DFT results

Crystal & Symmetry & System & Method & Remark & Result \\
\hline
polar orthorhombic (Pca21) ZrO2 & - & (101) film at +3% biaxial strain, single domain, axis 1 the long one and 3 along the polarization as counted from fluorite & r²SCAN+rVV10 & not checked against measurements & stress-form piezoelectric constant (e31) -4.16 C/m²; stress-form piezoelectric constant (e32) -2.83 C/m²; stress-form piezoelectric constant (e15) -0.36 C/m²; stress-form piezoelectric constant (e24) 0.82 C/m² \\
MoCl$_5$ on Mo/N-terminated β-Mo$_2$N(001) & - & - & detailed balance with unit sticking on r²SCAN+rVV10//rev-vdW-DF2 & the same calculation in rev-vdW-DF2 missed its lab check on binding energies; may include the slab's own magnetism & log10 k$_{des}$(200 °C) in s⁻¹ -60.2; log10 k$_{des}$(300 °C) in s⁻¹ -46.4; log10 k$_{des}$(400 °C) in s⁻¹ -36.7 \\
V_N near the SiO$_2$/Si$_3$N$_4$ interface & - & 5.0 Å into the amorphous Si3N4 from interface 2, at a site bonded to 3 Si, Fermi level at the VBM of amorphous Si3N4, against N2 molecules & HISS & one site in one model; not converged with the cell's size; not checked against measurements & defect formation energy in charge state -2 10.19 eV; defect formation energy in charge state -3 15.60 eV \\
sublimation Ga2(C4H7O2)2(Et)4(s) → Ga2(C4H7O2)2(Et)4(g) (C4H7O2 has SMILES CC(=O)C(C)[O-]) & - & molecular crystal, space group P-1, 2 formula units per primitive cell, hypothetical packing copied from the Al analogue, an ordered model of a disordered crystal & rev-vdW-DF2 & this method missed its lab check on differences between like compounds; this functional's sublimation energies depend on the pseudopotentials & sublimation energy at 0 K without ZPE 134.2 kJ/mol; sublimation enthalpy at 298 K, estimated as the static lattice energy magnitude minus 2RT 129.2 kJ/mol; energy required to separate the crystal into isolated molecules frozen at their crystal geometry 140.4 kJ/mol; negative of the monomer deformation energy in the crystal (−E$_{def}$) -6.2 kJ/mol \\
amorphous Ga-Zn-O with Ga:Zn = 2:1 & - & O atom (bonded to 2 Ga and 1 Zn at 1.87 to 1.93 Å), defect-free, quenched sample 1 & LAK on r²SCAN geometries & such values missed their lab check; a learned potential made the glass & C_Q (e²qQ/h) of ¹⁷O 4.91 MHz \\
AlI dissociation step on Al-terminated Al$_3$Ti(110) (AlI(a) → Al(a) + I(a)) & - & - & harmonic transition-state theory on rev-vdW-DF2 & this method missed its lab check on barriers & log10(k$_f$/s⁻¹) at 200 °C 6.9; log10(k$_f$/s⁻¹) at 300 °C 7.9; log10(k$_f$/s⁻¹) at 400 °C 8.6; log10(k$_{rev}$/s⁻¹) at 300 °C, per site at unit coverages 9.0; log10 of the reactive sticking probability at 300 °C 0.0 \\
Si-N cleavage reaction in silicon nitride wet etching by aqueous HF$_2$⁻ (model cluster Si(NH$_2$)F$_2$-NHSiH$_3$) & - & 3 further explicit waters, etchant at 1 mol/L, associative path & ωB97M-V/SMD//B3LYP-D4 & this method missed its lab check; ωB97M-V's Si-N barriers are far below those from measured etch rates & in vacuo electronic energy contribution to the free energy of activation at 25 °C 38.2 kJ/mol; continuum solvation contribution to the Gibbs energy of activation at 25 °C -7.9 kJ/mol; ZPE correction to the activation free energy at 25 °C -2.7 kJ/mol; thermal enthalpy term in the activation free energy at 25 °C -4.9 kJ/mol; entropic component of the activation free energy (−TΔS, 25 °C) 10.3 kJ/mol \\
gas-phase dissociative electron attachment e⁻ + EtCpH → C5H5 (SMILES [C]1=CC=CC1) + C2H5⁻ & - & parent molecule: 1-ethylcyclopentadiene & B2GP-PLYP-D3(BJ)//ωB97X-D3(BJ) & not checked against measurements & 0 K thermochemical limit for the reaction 4.86 eV \\
gaseous CoCl(CO)4 & - & - & PBE0-D3(BJ) & a ground state's spin is unsure & magnitude of the dipole moment 3.33 D; HOMO level -7.60 eV; calculated H-L gap 5.22 eV; vibrational zero-point energy 91.6 kJ/mol; S°(298 K) 434 J/(mol K); harmonic frequency of the strongest IR band 2168 cm-1 \\
rutile MgF$_2$ & P4$_2$/mnm, tetragonal & C$_{\mathrm{F}}$ center & r²SCAN with HSE06 band edges & an unsure finite-size correction; the host's gap may be too narrow & triple donor level (+3/+2) above E$_v$ 3.01 eV; triple donor level (+3/+2) below E$_c$ 6.45 eV \\
Pt & Fm$\bar{3}$m, cubic & isolated [110] nanowire with a diameter of 0.46 nm, made, 3 atoms per repeat & RPBE on rescaled PBEsol geometries & this method missed its lab check on elements' work functions & work function 5.08 eV \\
(001) face of bare monoclinic HfO$_2$ & - & ordered monolayer of the phosphonic acid C4H11O3P (R-PO(OH)2 → RPO3H* + H*, R = butyl, H* on a surface anion), 2.53 molecules per nm², 2 per cell & optB88-vdW on rev-vdW-DF2 geometries & this kind of calculation missed its lab check; such changes were mostly too negative; protons moved, so the layer isn't quite the equation's product; includes a rearrangement of the surface & work function change upon coating (vacuum level shift, no band bending) -2.19 eV \\
Mo3 Si1 & Pm$\bar{3}$n, cubic & free-standing (110) slab, 0.78 nm thick,, 9 atomic layers, both faces Si-terminated & DFT-r2SCAN & this method missed its lab check on elements' work functions & work function 4.57 eV \\
the gas-phase reaction Hf(CH3)2Cp2 + C6H5OH → Hf(OC6H5)(CH3)2Cp + CpH & - & second reactant: a molecular model of a phenolic hydroxyl; surface modeled: an oxidised carbon mask, or a resist & ωB97X-D3(BJ) & - & activation entropy ΔS‡ at 298 K and 1 bar for the singlet pathway from isolated reactants -184.0 J/(mol K); zero-point vibrational energy contribution to the enthalpy of activation from separated reactants along the singlet path -13.7 kJ/mol \\
amorphous-phase SiO$_2$ & - & reaction Si-O + H2S → Si-SH + H-O of one molecule with one Si-O bond, at one 1.63 Å bond picked for a low transition state, with the attacked Si bonded to 4 O, and the leaving O to 2 Si at an angle of 117° to the bond & PBE0-D3(BJ) on r²SCAN+rVV10 geometries & the same calculation in r2SCAN+rVV10 missed its lab check on reaction energies; a learned potential made the glass & ΔE$_r$ with respect to the isolated gas molecule and the empty glass host (exothermic if < 0) 0.54 eV \\
amorphous Al2O3 with 7.2 OH per nm² & - & reaction [C6H5N]H* + Mo(NMe2)4 → [C6H5N]Mo(NMe2)3* + HNMe2 (Mo(NMe2)4 = tetrakis(dimethylamido)molybdenum) at a full inhibitor layer of aniline (bound by aniline + OH* → C6H6N* + H2O; 4.5 per nm²), less one molecule per cell,, 1.11 nm² cell, gas at 10 Pa & transition-state theory on rev-vdW-DF2//r²SCAN+rVV10 & not checked against measurements; an unconfirmed saddle; its electronic state is in doubt; one patch of a glass that a learned potential made; the slab has a lower form; with estimated vibrations & Arrhenius activation energy of the surface reaction starting from the adsorbed state at 250 °C 2.52 eV; common logarithm of the forward reaction rate coefficient (per second, from the adsorbed state) at 250 °C -14.8; log10 k$_r$ (reverse reaction, k$_r$ in s⁻¹) at 250 °C 9.2; log10 of the reaction probability per impingement at T = 250 °C -28.7 \\
CH$_3$C(CH)(CH$_3$)NH$_2$(ads) → CH$_3$C(C)(CH$_3$)NH$_2$(ads) + H(ads) on the Ni(111) surface & - & - & r²SCAN+rVV10//rev-vdW-DF2 & not checked against measurements & reaction energy relative to isolated adsorbed species, without coadsorbate interactions -0.18 eV \\
splitting of CHCHC* into co-products CHC* and CH* on the (111) face of iridium & - & - & optB88-vdW//rev-vdW-DF2 & not checked against measurements & reaction energy relative to isolated adsorbed species, without coadsorbate interactions 0.05 eV \\
wurtzite AlN & P63mc & P on Al's site, charge -1, spin 1/2, about Cs symmetry, nucleus: N with 1 P at 1.77 Å and 3 Al at 1.88 to 1.95 Å, 1.77 Å from the atom with the most spin, mean of 2 alike & DFT-HSE06 & this charge is never the stable one & smallest-magnitude principal value of the ¹⁴N hyperfine tensor -0.35 MHz; intermediate-magnitude principal value of the ¹⁴N hyperfine tensor -1.20 MHz; principal ¹⁴N hyperfine coupling constant of largest magnitude 6.69 MHz; core contribution to A$_{iso}$(¹⁴N) -2.04 MHz \\
the gas-phase protolysis CuCl + H2O2 → Cu(OOH) + HCl & - & - & collision-limit rate theory on PBE0-D3(BJ)//ωB97X-D3(BJ) & the same calculation in ωB97M-V missed its lab check on rates; no saddle was found, and the real rate may be far lower & decadic logarithm of an upper limit on the reaction rate constant in cm³ per molecule per second at 100 °C in the high-pressure limit -25.4; decadic logarithm of an upper limit on the reaction rate constant in cm³ per molecule per second at 200 °C in the high-pressure limit -21.9; decadic logarithm of an upper limit on the reaction rate constant in cm³ per molecule per second at 300 °C in the high-pressure limit -19.5; decadic logarithm of an upper limit on the reaction rate constant in cm³ per molecule per second at 400 °C in the high-pressure limit -17.9 \\
low-density non-crystalline InGaZnO$_4$ (mass density 5.24 g/cm³) & - & O atom (neighbours Ga at 1.83 Å (which has 4 O), Zn at 1.91 Å (3 O), In at 2.14 Å (6 O)), defect-free, quenched sample 3, 1 eV broadening, energy scale calibrated to ZnO's measured peak & LAK with a full core hole on r²SCAN geometries & not checked against measurements; a learned potential made the glass & absolute height of the 1st of 3 peaks in the oxygen K-edge absorption spectrum 1.07 Mb; σ$_{abs}$ at O K-edge peak 2 of 3 0.71 Mb; photoabsorption cross-section σ at the 3rd of 3 O K-edge peaks 0.44 Mb \\
Sn–O bond cleavage in Sn(OH)$_2$F-OSn(OH)$_3$ (a cluster model of SnO$_2$) by F⁻ in aqueous solution & - & 3 further explicit waters, etchant at 1 mol/L, a path on which the metal first binds the new group & ωB97M-V/SMD//B3LYP-D4 & this method missed its lab check; the metal has fewer neighbors than in many solids, so may react far more easily than its film; the metal may hold too few waters; ωB97M-V's barriers on metals are below measured ones; forms with a further bridge, which can be much lower, were left out & ΔG‡(25 °C, largest rise from reactants or any earlier minimum) 51.9 kJ/mol; log10 of the Eyring rate constant per bond (s⁻¹) at 25 °C and 1 M etchant 3.7 \\
[Fe(C$_2$O$_4$)(H$_2$O)$_4$]+ in water & - & octahedral, sextet, ligand bound by 2 carboxyl O; ligand, in any protonation state: oxalate & B3LYP-D4/C-PCM with no outer waters & - & shortest distance from Fe to a coordinated carboxyl O atom 1.952 Å; length of the longest iron–carboxyl oxygen bond 1.974 Å; length of the shortest Fe–OH₂ bond 2.078 Å; maximum Fe–O(water) bond length 2.086 Å \\
one added water molecule (whole or as two hydroxyls) in amorphous In-Ga oxide (In:Ga = 1:1) & - & at a site beside a void where it rests at charge 0 as two hydroxyls, with O bonded to In at 2.12 Å, In at 2.17 Å, and O bonded to Ga at 1.99 Å, Ga at 2.09 Å, In at 2.27 Å & DFT-HSE06 & a learned potential made the glass; not checked against measurements, and a related check on crystals missed; one site in one model; includes a lasting rearrangement of the glass & energy of two hydroxyls relative to the intact molecule -0.06 eV \\
Si(100)-(2×1) with H-Si-Si-H surface dimers (one H per dimer atom) & - & reaction pyridine → C5H5N* (in which the surface's Si-Si bond parts), 1.18 nm² cell & rev-vdW-DF2//r²SCAN+rVV10 & r2SCAN+rVV10 missed its lab check on barriers & energy barrier with respect to the adsorbed state 0.81 eV; apparent activation energy relative to the separated reactants 0.53 eV \\
the reaction SiH3Br* → SiH3* + Br* on W(110) & - & - & harmonic transition-state theory on RPBE//rev-vdW-DF2 & it probably has a faster way to split; the saddle is mainly another motion than the bond's breaking; further bonds break past the saddle & log10(k$_f$/s⁻¹) at 200 °C 11.0; log10(k$_f$/s⁻¹) at 300 °C 11.4; log10(k$_f$/s⁻¹) at 400 °C 11.7; log10(k$_{rev}$/s⁻¹) at 300 °C, per site at unit coverages 5.0; log10 of the reactive sticking probability at 300 °C 0.0 \\
CH$_3$O adsorbate layer on Si-terminated IrSi(011), indexed with b < a < c & - & 1.57 nm² cell & rev-vdW-DF2 & - & surface work function at 5.1 adsorbates/nm² 4.55 eV; q$_{Bader}$ per adsorbate (average, 5.1 nm⁻²) -0.79 e \\
rutile TiO2 with 2 Ta for Ti and 2 N for O in 8 formula units & - & lowest arrangement found, stress-free, space group P1, the ideal rutile cell's axes a ≤ b, single domain at 0 K and fixed strain & DFT (LDA) & the same calculation in r2SCAN+rVV10 missed its lab check; undoped rutile TiO2 comes out much too soft & smallest principal static dielectric constant ε$_s$,min 119; intermediate principal value of the static permittivity tensor 135; maximum static dielectric eigenvalue ε$_{max}$ 157 \\
amorphous In-Zn-O with In:Zn = 2:1 & - & Zn atom (bonded to 4 O at 1.91 to 2.07 Å), defect-free, quenched sample 2 & DFT-r2SCAN & such values missed their lab check; a learned potential made the glass; the sign means little, as η is near 1 & ⁶⁷Zn quadrupolar coupling constant C_Q -27.2 MHz; electric field gradient asymmetry parameter 0.98 \\
bare Ru(0001) surface & - & ordered monolayer of the carboxylic acid C12H24O2 (R-COOH → RCOO* + ½ H2, R = undecyl), 4.54 molecules per nm², 2 per cell & rev-vdW-DF2 & not checked against measurements & average reaction energy per adsorbate (uncoated surface and gas as reference, negative = favourable) -2.26 eV; areal reaction energy ΔE/A (uncoated surface and gas as reference, ΔE < 0 favorable) -10.3 eV/nm²; work function Φ of the uncoated substrate 5.34 eV \\
SiClI$_3$(ads) → SiClI$_2$(ads) + I(ads) on Si-terminated tetragonal MoSi$_2$(112) & - & - & harmonic transition-state theory on RPBE//rev-vdW-DF2 & an adsorbate has partly split; the saddle is mainly another motion than the bond's breaking; further bonds break past the saddle & log10(k$_f$/s⁻¹) at 200 °C 10.7; log10(k$_f$/s⁻¹) at 300 °C 11.0; log10(k$_f$/s⁻¹) at 400 °C 11.3 \\
CH3CH(O)CH2NCH2 adsorbed on Ni-terminated δ-Ni2Si(100) (axes b < a < c) & - & - & rev-vdW-DF2 & - & net Bader charge of the adsorbate -0.74 e; ΔWF on adsorption, 1.05 nm² per adsorbate -1.26 eV; top harmonic vibrational frequency of the adsorbed species 3102 cm-1 \\